Simulation summary

(0001) face of bare ruthenium, ordered monolayer of the phosphonic acid C2H7O3P (R-PO(OH)2 → RPO3H* + ½ H2, R = ethyl), 3.17 molecules per nm², 1 per cell
functional: optB88-vdW on rev-vdW-DF2 geometries
remark: this kind of calculation missed its lab check; such changes were mostly too negative; noisy by about 0.05 eV
work function change upon coating: -2.31 eV

bare (101)-oriented anatase TiO2 substrate, ordered monolayer of the carboxylic acid C13H10O2 (R-COOH → RCOO* + H*, R = biphenyl-4-yl, H* on a surface anion), 3.45 molecules per nm², 2 per cell
functional: optB88-vdW on rev-vdW-DF2 geometries
remark: this kind of calculation missed its lab check; such changes were mostly too negative; protons moved, so the layer isn't quite the equation's product
work function change upon coating (vacuum level shift, no band bending): -1.82 eV

(110) face of bare tungsten, ordered monolayer of the sulfonic acid C6H6O3S (R-SO3H → RSO3* + ½ H2, R = phenyl), 4.72 molecules per nm², 2 per cell
functional: r2SCAN+rVV10 on rev-vdW-DF2 geometries
remark: this kind of calculation missed its lab check; such changes were mostly too negative
work function change upon coating: -3.45 eV

(0001) face of bare cobalt, ordered monolayer of the thiol C11H24OS (R-SH → RS* + ½ H2, R = 11-hydroxyundecyl), 4.76 molecules per nm², 1 per cell
functional: r2SCAN+rVV10 on rev-vdW-DF2 geometries
remark: this kind of calculation missed its lab check; such changes were mostly too negative
work function change upon coating: -2.66 eV

clean TiN(100) surface, ordered monolayer of the carboxylic acid C9H18O2 (R-COOH → RCOO* + ½ H2, R = octyl), 4.48 molecules per nm², 2 per cell
functional: BEEF-vdW on rev-vdW-DF2 geometries
remark: this kind of calculation missed its lab check; such changes were mostly too negative
work function change upon coating: 0.24 eV

(111) face of bare copper, ordered monolayer of the alkyne C10H18 (R-C≡CH → RCC* + ½ H2, R = octyl), 4.55 molecules per nm², 1 per cell
functional: optB88-vdW on rev-vdW-DF2 geometries
remark: this kind of calculation missed its lab check; such changes were mostly too negative; noisy by about 0.05 eV
work function change upon coating: -1.98 eV

pristine α-Al2O3(0001), ordered monolayer of the carboxylic acid C12H24O2 (R-COOH → RCOO* + H*, R = undecyl, H* on a surface anion), 3.41 molecules per nm², 2 per cell
functional: rev-vdW-DF2
remark: this kind of calculation missed its lab check; such changes were mostly too negative
work function change upon coating (vacuum level shift, no band bending): -0.92 eV

clean monoclinic ZrO2(-111), ordered monolayer of the phosphonic acid C18H39O3P (R-PO(OH)2 → RPO3H* + H*, R = octadecyl, H* on a surface anion), 4.51 molecules per nm², 2 per cell
functional: r2SCAN+rVV10 on rev-vdW-DF2 geometries
remark: this kind of calculation missed its lab check; such changes were mostly too negative; a proton has passed between the heads, so the equation gives their average form
work function change upon coating (vacuum level shift, no band bending): -0.99 eV

(111) face of bare gold, ordered monolayer of the thiol C12H10S (R-SH → RS* + ½ H2, R = biphenyl-4-yl), 4.58 molecules per nm², 2 per cell
functional: BEEF-vdW on rev-vdW-DF2 geometries
remark: this kind of calculation missed its lab check; without the metal adatoms that real thiolates bind; such changes were mostly too negative; without the herringbone reconstruction
work function change upon coating: -1.19 eV

bare Ag(111), ordered monolayer of the phosphonic acid C8H19O3P (R-PO(OH)2 → RPO3H* + ½ H2, R = octyl), 3.47 molecules per nm², 1 per cell
functional: BEEF-vdW on rev-vdW-DF2 geometries
remark: this kind of calculation missed its lab check; such changes were mostly too negative
work function change upon coating: -0.43 eV

clean AlN(10-10) surface, ordered monolayer of the thiol C18H38S (R-SH → RS* + H*, R = octadecyl, H* on a surface anion), 4.32 molecules per nm², 2 per cell
functional: rev-vdW-DF2
remark: this kind of calculation missed its lab check; such changes were mostly too negative
work function change upon coating (vacuum level shift, no band bending): -0.50 eV

(101) surface of α-cristobalite SiO2 with a single-silanol density of 4.9 nm⁻², ordered monolayer of the silanetriol C11H26O4Si (O-H* + R-Si(OH)3 → O-Si(OH)2R* + H2O, R = 11-hydroxyundecyl), 4.9 molecules per nm², 2 per cell
functional: BEEF-vdW on rev-vdW-DF2 geometries
remark: this kind of calculation missed its lab check; such changes were mostly too negative; the silanes aren't cross-linked
work function change upon coating (vacuum level shift, no band bending): 1.08 eV

(110) face of bare molybdenum, ordered monolayer of the alkyne C6H10 (R-C≡CH → RCC* + ½ H2, R = butyl), 4.77 molecules per nm², 1 per cell
functional: r2SCAN+rVV10 on rev-vdW-DF2 geometries
remark: this kind of calculation missed its lab check; such changes were mostly too negative
work function change upon coating: -0.92 eV

clean Cu2O(111) surface, ordered monolayer of the thiol C7H8S (R-SH → RS* + H*, R = benzyl, H* on a surface anion), 4.84 molecules per nm², 3 per cell
functional: optB88-vdW on rev-vdW-DF2 geometries
remark: this kind of calculation missed its lab check; such changes were mostly too negative; a non-stoichiometric surface may be more stable; the molecules pull a cation off the surface, and may etch it
work function change upon coating (vacuum level shift, no band bending): -1.54 eV

Si(111), with one H on each top Si atom, ordered monolayer of the alkene C4H8 (Si-H* + R-CH=CH2 → Si-CH2CH2R*, R = ethyl), 3.13 molecules per nm², 2 per cell
functional: optB88-vdW on rev-vdW-DF2 geometries
remark: this kind of calculation missed its lab check; such changes were mostly too negative
work function change upon coating (vacuum level shift, no band bending): -0.63 eV

(110) face of bare tantalum, ordered monolayer of the carboxylic acid C5H10O2 (R-COOH → RCOO* + ½ H2, R = butyl), 5.21 molecules per nm², 2 per cell
functional: optB88-vdW on rev-vdW-DF2 geometries
remark: this kind of calculation missed its lab check; such changes were mostly too negative; noisy by about 0.05 eV; a carboxylate has bent over, and binds through its carbon too
work function change upon coating: -2.16 eV